At the RPBE level, a Si dangling bond (backed by three C) near the interface of SiO2 on 4H-SiC(11-20) (0.8 Å into the 4H-SiC from interface 1, total charge 0, reaction: Si-H + HF → Si-F + H2) (remark: one path at one site in one model; not checked against measurements) shows a ΔEIS relative to a lone neutral passivated DB and HF gas of 0.36 eV, a ΔETS relative to a lone neutral passivated DB and HF gas of 2.23 eV, an EFS relative to isolated neutral passivated site + HF(g) of 1.01 eV and a ΔE_rxn (separated reactants → separated products) of -0.88 eV.